First-principles data

Formula, Case, Functional, Remark, Energy change on moving the solute from a substitutional site in bulk HfO2 to the segregation site [eV]
Si substituting for Hf at the (100) twin boundary in monoclinic HfO2, "substituting for Hf 3.9 Å from the boundary plane, charge 0, one solute atom per 1.10 nm²", r2SCAN, not checked against measurements, -0.05